Calculations on Cs₂AgBiCl₆ double perovskite (-1.2% biaxial strain in the (111) plane) with GGA-PBE (remark: doubtful) yield an effective mass of electrons of 0.37 m0.
Calculations on GeSiS2Se2 (space group P1) (P1 order with 58% unlike pairs) with GGA-PBE yield an effective mass of electrons of 0.53 m0.